Formula, Symmetry, System, Method, Remark, Formation enthalpy [eV]
Pt1 Se1 Te1, "P3m1, no. 156", "point defect V_{Te} (q = 0), relative to the pure elements, supercell of 27 atoms", DFT-PBEsol, -, 1.93
Sn2Si4C5Ge, Pm, "neutral Sn vacancy (site 2 of 2), 24-atom cell, from the pure elements", DFT-PBE, -, 3.36
intermetallic Li₃Au, "Fm3̄m, no. 225", "point defect Au_{Li} (q = 0) (next to 8 Li), 32-atom supercell, Au-rich conditions", PET-OMat-S (machine-learned potential), -, -1.33
B1 In1 P2, "R3m, no. 160", "point defect V_{P} (q = 0) (4-fold site), relative to the pure elements, supercell of 28 atoms", DFT-PBEsol, -, -0.44
Nb3Ir, Pm-3n, "neutral Nb-on-Ir antisite, 32-atom cell, Nb-rich", DFT-PBEsol, doubtful, 0.20
stannite Cu2ZnGeS4, I-42m, "neutral Cu interstitial, 32-atom cell, from the pure elements", MACE-MPA-0 (machine-learned potential), -, 1.24
MoN (molybdenum mononitride), "P6₃/mmc, no. 194", "point defect V_{Mo} (q = 0) (site 1 of 2), in-plane strain: -0.8% biaxial, plane: (0001), cell size: 32 atoms, μ_Mo at the Mo-rich limit", DFT (LDA), doubtful: it includes the strain energy of another functional's geometry, 1.75
Br1 Cl2 Na3, "I4/mmm, no. 139", "point defect V_{Cl} (q = 0), relative to the pure elements, supercell of 30 atoms", WC, doubtful: it includes the strain energy of another functional's geometry, 4.42
aluminum indium nitride (AlInN₂), "R3̄m, no. 166", "point defect Al_{In} (q = 0), relative to the pure elements, supercell of 28 atoms", DFT-PBE, doubtful: it includes the strain energy of another functional's geometry, -2.92
Nb1 S3 Se1 Sn1, "P3m1, no. 156", "point defect V_{S} (q = 0) (site 1 of 3), relative to the pure elements, supercell of 24 atoms", optB88-vdW, doubtful: it includes the strain energy of another functional's geometry, 1.34
niobium molybdenum palladium silicide (NbMoPd₂Si₂), "Pmn2₁, no. 31", "point defect V_{Si} (q = 0) (next to 2 Mo, 3 Nb and 4 Pd), relative to the pure elements, supercell of 24 atoms", DFT-PBE, -, 2.45
β-germanium nitride, "P6₃/m, no. 176", "point defect V_{N} (q = 0) (site 2 of 2), 28-atom supercell, N-rich conditions", SevenNet-l3i5 (machine-learned potential), -, 2.10
thallium bismuth fluoride (TlBiF₄), "P2₁, no. 4", "point defect V_{F} (q = 0) (site 2 of 4), relative to the pure elements, supercell of 24 atoms", AM05, doubtful: it includes the strain energy of another functional's geometry, 4.37
KLi4NbO5, P-1, "neutral O vacancy (site 4 of 5), 44-atom cell, from the pure elements", DFT-PBEsol, -, 6.19
Sb2 Se2 Te1, "R3m, no. 160", "point defect Sb_{Se} (q = 0) (6-fold site), (0001) biaxial strain ε = +3%, 35-atom cell, relative to the pure elements", PBE+D3(BJ), -, 1.24
Ge3 Si7, "R3m, no. 160", "point defect Si_{Ge} (q = 0) (site 3 of 3), 30-atom supercell, Si-rich conditions", DFT-PBEsol, doubtful: it includes the strain energy of another functional's geometry, 0.03